rhombohedral Zn4BeTe5 (R3m, No. 160) by hybrid DFT (HSE06) -> computed band gap 2.51 eV
ZnCoB (P4/nmm) by AM05 -> computed band gap 0.00 eV
triclinic Ca2Si3GeO10 (P-1, No. 2) by hybrid DFT (HSE06) -> computed band gap 6.24 eV
monoclinic BiAcRb2S4 (P2/m, No. 10), at 2 GPa by DFT (r2SCAN) -> computed band gap 2.28 eV
tetragonal AgYLaNa (P4mm, No. 99) by hybrid DFT (HSE06) -> computed band gap 0.00 eV
cubic V2ZnN4 (Fd-3m, No. 227), same cell size and shape as ZnTa2N4 by rev-vdW-DF2+U -> computed band gap 0.00 eV
rhombohedral Al4In3P4As3 (R3m, No. 160), at 3 GPa by hybrid DFT (HSE06) -> computed band gap 1.43 eV
trigonal B3PAsSb (P3m1, No. 156), -2.25% (0001) biaxial strain by r2SCAN0 -> computed band gap 1.60 eV